Calculated properties

Crystal  Space group  Case  Theory  Remark  Hole effective mass (harmonic mean over directions) [mₑ]
Cs2HfCl4Br2  C2/m  -  r2SCAN  doubtful  2.859
SrTa2O6  P4/mmm  +2% biaxial strain in the (001) plane, other dimensions held  PBEsol  doubtful  1.475